First-principles data

Compound	Symmetry	Case	Theory	Result
zinc blende mercury sulfide	-	+3.6% strain along [110], no Poisson relaxation	HLE16	median optical excitation energy 3.530 eV
SrCaSn2O6	Pmn21	-	rigid-ion Morse (force field)	G$_{Hill}$ 87.64 GPa; VRH-averaged elastic modulus E 221.3 GPa; Poisson's ratio (Voigt–Reuss–Hill average) 0.263; polycrystalline P-wave velocity 6.761 km/s; transverse acoustic velocity v$_T$ in polycrystalline form 3.835 km/s; θ$_D$ from elastic constants 542.0 K
Rb$_2$CdGeSe$_4$	C2	-	evGW0@PBEsol	calculated band gap E$_g$ 2.10 eV
Fe$_7$Pd	I4/mmm	-	r2SCAN+rVV10	net magnetic moment μ 2.47 μB per atom